Simulation summary

crystal; space group; method; remark; formation energy referenced to the I4̄2m phases of Cu₃AsS₄ and Ag₃AsS₄ [meV atom⁻¹]
CuAg5As2S8; C2; WC; doubtful: it includes the strain energy of another functional's geometry; -1.214